First-principles data

Crystal  Space group  Case  Functional  Result
Ba2InNbO6  Fm-3m  -  DFT-r2SCAN  ρ 6.70 g/cm3; energy relative to competing phases -61 meV/atom; atomization energy per atom 5.90 eV per atom
YRh5  P6/mmm  (11-20) surface  DFT-r2SCAN  work function φ 4.28 eV
Ca4GeN4  P21/c  -  DFT-HSE06  calculated minimum direct band gap 2.46 eV
monoclinic CaFeF₅  P2₁/c, No. 14  -  r2SCAN+U  calculated band gap 3.75 eV
monoclinic ordered Ga₀.₁₂₅Al₀.₈₇₅N  Cm, No. 8  -  DFT-HSE06  smallest vertical energy difference, up to 5 eV, between the electron band and the next band near the conduction band edge in HSE06 0.91 eV
tetragonal MgHgZn₂Se₄  I4̄, No. 82  -  r2SCAN+rVV10  ρ 5.62 g/cm3; energy relative to competing phases 21 meV/atom; atomization energy per atom 2.90 eV per atom
orthorhombic NdCu₄Si₂  Cmmm, No. 65  -  DFT-r2SCAN  elastic shear modulus 69 GPa; E 175 GPa
monoclinic In₂Se₅  Cc, No. 9  -  DFT-HSE06  calculated band gap 1.89 eV